Computed values

HSE06-D3//r²SCAN+rVV10 predicts that GeH$_{4}$ on hydroxylated β-Ga$_{2}$O$_{3}$(010) carrying 5.8 on-top and 5.8 bridging OH groups per square nanometre (coverage 0.73 per nm², intact) (remark: not checked against measurements) has an adsorption energy (negative if bound) of -0.38 eV.

HSE06-D3//r²SCAN+rVV10 predicts that AsH$_{3}$ adsorbate on a fluorinated wurtzite-type ZnO(10-10) slab, 11.9 F atoms/nm² (coverage 0.75 per nm², intact) (remark: not checked against measurements; the surface is metastable, as it has a lower form) has an adsorption energy (negative if bound) of -0.57 eV.